At the r2SCAN level, disodium phosphate [P2$_1$] shows a H 1s orbital occupancy per atom of 0.4, a band center ε_1s − E$_{VBM}$ of occupied H states of -7.35 eV, a P 3p orbital occupancy per atom of 1.1, a band center ε_3p − E$_{VBM}$ of occupied P states of -4.52 eV, an O 2p orbital occupancy per atom of 5.1 and a band center ε_2p − E$_{VBM}$ of occupied O states of -2.38 eV.

According to r2SCAN, BaNiIrZn [R3m] has a Zn 3d orbital occupancy per atom of 10 and a barycentre of the filled part of the Zn 3d band referenced to the Fermi energy of -7.47 eV.

According to r2SCAN+rVV10, C$_{12}$H$_{14}$Cl$_2$N$_2$O$_2$ [C2/c] has a C 2p orbital occupancy per atom of 2.7, a band center ε_2p − E$_{VBM}$ of occupied C states of -4.80 eV, a H 1s orbital occupancy per atom of 0.7, a band center ε_1s − E$_{VBM}$ of occupied H states of -5.72 eV, an O 2p orbital occupancy per atom of 4.7 and a band center ε_2p − E$_{VBM}$ of occupied O states of -2.89 eV.

According to r2SCAN, BaBPO5 [P3221] has an O 2p orbital occupancy per atom of 5.1 and a band center ε_2p − E$_{VBM}$ of occupied O states of -3.08 eV.

According to r2SCAN, NiRh5Ga6 [C2/m] has a Ni 3d orbital occupancy per atom of 8.9, a barycentre of the filled part of the Ni 3d band referenced to the Fermi energy of -2.17 eV, a Rh 4d orbital occupancy per atom of 8.4, a barycentre of the filled part of the Rh 4d band referenced to the Fermi energy of -3.14 eV, a Ga 4s orbital occupancy per atom of 1.0 and a barycentre of the filled part of the Ga 4s band referenced to the Fermi energy of -8.17 eV.

At the r2SCAN level, F$_6$GaInK$_2$ [R$\bar{3}$] shows a K 3p orbital occupancy per atom of 6.0, a band center ε_3p − E$_{VBM}$ of occupied K states of -12.32 eV, an In 5s orbital occupancy per atom of 1.8, a band center ε_5s − E$_{VBM}$ of occupied In states of -1.26 eV, an In 5p orbital occupancy per atom of 0.4 and a band center ε_5p − E$_{VBM}$ of occupied In states of -4.23 eV.

At the r2SCAN level, Al$_2$O$_9$Pb$_2$Si$_2$ [Pbcn] shows a Si 3p orbital occupancy per atom of 0.9, a band center ε_3p − E$_{VBM}$ of occupied Si states of -5.20 eV, an O 2p orbital occupancy per atom of 5.1 and a band center ε_2p − E$_{VBM}$ of occupied O states of -3.17 eV.

According to r2SCAN, ZnTa2O6 [P321] has a Zn 3d orbital occupancy per atom of 9.9, a band center ε_3d − E$_{VBM}$ of occupied Zn states of -4.11 eV, a Ta 5d orbital occupancy per atom of 2.3, a band center ε_5d − E$_{VBM}$ of occupied Ta states of -3.90 eV, an O 2p orbital occupancy per atom of 5.0 and a band center ε_2p − E$_{VBM}$ of occupied O states of -2.64 eV.